Computed values

formula, space group, system, theory, result, measured
Ni5InGe, No. 123, -, r2SCAN, density 8.90 g/cm³; cohesive energy 4.31 eV/atom; states at Fermi level 0.735 per eV per atom, -
Sr2TaReO6, No. 225, "wavelength: 633, thickness: 10", "PBEsol, for the best-conducting or the mean polarisation", energy of the lowest plasmon for the best-conducting or the mean polarisation 1.22 eV, -
wurtzite SiC, -, -, PBEsol, "mean linear thermal expansion at 300 K in the full quasi-harmonic approximation by PBEsol 2.4 10⁻⁶/K; share of the positive part of the expansion at 300 K that modes with a negative Grüneisen parameter cancel, by PBEsol 0.0 %", SiC (phase not stated): linear thermal expansion coefficient = 4 10⁻⁶/K (filament)
LaThN2Br, No. 12, -, r2SCAN+rVV10, volume 21.7 Å³ per atom, -